We ran GLLB-SC on scandium indium oxide (ScIn3O6) [R3, rhombohedral] (-1.5% biaxial strain in the (0001) plane) and found that its computed electronic band gap is 4.38 eV.
When hafnium platinum germanide (HfPtGe2) [Pmn2_1, orthorhombic] (-2% biaxial strain in the (001) plane) is calculated with DFT (r2SCAN), the a-axis lattice constant is 3.728 Å, the lattice parameter b is 5.685 Å, the lattice constant c is 6.603 Å, the ρ is 12.31 g cm⁻³, the mean nearest-neighbour (NN) spacing is 2.618 Å and the shortest Ge–neighbor distance in the first coordination shell is 2.594 Å.
When a two-dimensional structure of titanium tin tantalum sulfide (TiSnTaS6) is calculated with SCAN, the computed electronic band gap is 0.00 eV.
We ran DFT (PBEsol) on beryllium mercury zinc telluride (BeHgZn2Te4) [Pm, monoclinic] (+4.5% biaxial strain in the (001) plane) and found that its a-axis lattice constant is 7.364 Å, its lattice parameter b is 4.460 Å, its lattice constant c is 7.181 Å, its ρ is 5.991 g cm⁻³, its mean nearest-neighbour (NN) spacing is 2.597 Å and its shortest Hg–neighbor distance in the first coordination shell is 2.798 Å.
When Ga6NAs5 [P3m1, trigonal] is calculated with GFN1-xTB (tight binding), the lowest Γ-point phonon frequency excluding acoustic modes (imaginary reported as negative) is 30.53 cm^-1.
We ran LAK on InGa2AlAs4 [Cm] (remark: doubtful: it includes the strain energy of another functional's geometry) and found that its ΔE_f is -0.44 eV/atom.
When TiCr3Al2C2 [P3m1] is calculated with AM05, the DOS within ~0.2 eV of E_F is 0.586 states/eV per atom.
We ran r2SCAN+rVV10 on WRe3STe7 [Pm, monoclinic] and found that its ΔE_f is -0.07 eV/atom.
We ran PET-OMat-S (machine-learned potential) on Ga4Al4N7As [Pm] and found that its polycrystalline shear modulus in the Voigt-Reuss-Hill approximation is 91.07 GPa and its Hill Young's modulus E_H is 227.2 GPa.
When copper zinc selenide (CuZnSe2) [R3m, rhombohedral] is calculated with PET-OMat-S (machine-learned potential), the atomic volume is 22.1 Å3/atom.
When HfSn2SiO8 [Cmmm, orthorhombic] is calculated with DFT (PBEsol), the ΔE_f is -2.41 eV/atom.
When ordered Mg0.5Zn0.5Se [Cm, monoclinic] (+2.4% uniaxial strain along [001]) is calculated with DFT (PBEsol), the largest Mg–ligand distance in the first coordination shell is 2.607 Å and the mean lateral strain ε_lat is -0.805 %.